First-principles data

rev-vdW-DF2 + harmonic transition-state theory gives outward diffusion of C at the Ru(0001) surface (1.7 C atoms/nm², from its most stable site 2.15 to 4.3 Å deep to that up to 2.15 Å deep) a log10 of the rate constant in s⁻¹ (200 °C) of -8.2, a log10 of the rate constant in s⁻¹ (300 °C) of -4.5 and a log10 of the rate constant in s⁻¹ (400 °C) of -1.9.

transition-state theory on r²SCAN+rVV10 predicts that the reaction Ge-O + H2O → Ge-OH + H-O of one molecule with one Ge-O bond in amorphous-phase GeO2 (at one 1.76 Å bond picked as typical, with the attacked Ge bonded to 4 O, and the leaving O to 2 Ge at an angle of 126° to the bond) (remark: not checked against measurements; a learned potential made the glass; other bonds change too; may be several orders of magnitude too high; the highest of 2 saddles; includes the molecule's move from another atom, where it may react more easily; no tunnelling or back reaction) has a log10 of the rate constant in s⁻¹ (once the molecule is beside the bond, 25 °C) of -9.9.

transition-state theory on r²SCAN+rVV10 predicts that the reaction Si-F + HCl → Si-Cl + HF of one molecule with one Si-F bond in amorphous Si36F8O68 representing fluorosilicate glass (SiOF) with 7 at.% F (at one 1.58 Å bond picked for a low transition state, with the attacked Si bonded to F at 1.58, O at 1.61, O at 1.61 and O at 1.61 Å, and the leaving F to 1 Si) (remark: not checked against measurements; the glass is a bond-switching model; may be several orders of magnitude too high; no tunnelling or back reaction) has a log10 of the rate constant in s⁻¹ (once the molecule is beside the bond, 25 °C) of -18.4 and a log10 of the rate per bond in s⁻¹ (in equilibrium with the gas at 1 bar, 25 °C) of -19.0.

transition-state theory on ωB97M(2)//PBE0-D3(BJ) with Lindemann falloff gives the gas-phase reaction SiH2I2 → SiHI + HI (remark: the same calculation in ωB97M-V missed its lab check on main-group rates; the saddle lies below the separated products) a log10 of the rate constant in s⁻¹ (300 °C, in 100 Pa of N2) of -9.3.

transition-state theory on r²SCAN+rVV10 predicts that the reaction Ta-N + H2O → Ta-OH + H-N of one molecule with one Ta-N bond in amorphous Ta3N5 (at one 2.06 Å bond picked for a low transition state, with the attacked Ta bonded to 6 N, and the leaving N to 3 Ta at angles of 103° and 119° to the bond) (remark: not checked against measurements; a learned potential made the glass; other bonds change too; may be several orders of magnitude too high; the search is unsure in glasses with a metal; includes the molecule's move from another atom, where it may react more easily; the attacked bond doesn't fully break; no tunnelling or back reaction) has a log10 of the rate constant in s⁻¹ (once the molecule is beside the bond, 25 °C) of 8.8.

transition-state theory on r²SCAN+rVV10 predicts that the reaction B-N + H2O → B-OH + H-N of one molecule with one B-N bond in SiBCN glass (H atomic fraction 8%, model stoichiometry Si28B24N54C8H10) (at one 1.51 Å bond picked as typical, with the attacked B bonded to 2 N and 1 C, and the leaving N to 1 B and 2 Si at angles of 124° and 140° to the bond) (remark: not checked against measurements; the glass is a bond-switching model; this glass's gap and easiest reactions may be those of defects; no tunnelling or back reaction) has a log10 of the rate constant in s⁻¹ (once the molecule is beside the bond, 400 °C) of 2.4, a log10 of the rate per bond in s⁻¹ (in equilibrium with the gas at 1 bar, 400 °C) of -1.8, a log10 of the rate constant in s⁻¹ (once the molecule is beside the bond, 900 °C) of 6.6 and a log10 of the rate per bond in s⁻¹ (in equilibrium with the gas at 1 bar, 900 °C) of 1.1.

transition-state theory on ωB97M(2)//PBE0-D3(BJ) with Lindemann falloff predicts that the gas-phase reaction SiBr3N(CH3)2 → CH3NCH2 + SiHBr3 (remark: the same calculation in ωB97M-V missed its lab check on main-group rates) has a log10 of the rate constant in s⁻¹ (300 °C, in 100 Pa of N2) of -15.7.

RPBE + harmonic transition-state theory on rescaled rev-vdW-DF2 geometries and vibrations gives inward diffusion of O at the Pd(111) surface (1.7 O atoms/nm², from its most stable site on the surface to that up to 2.15 Å deep) a log10 of the rate constant in s⁻¹ (200 °C) of -10.7, a log10 of the rate constant in s⁻¹ (300 °C) of -6.6 and a log10 of the rate constant in s⁻¹ (400 °C) of -3.6.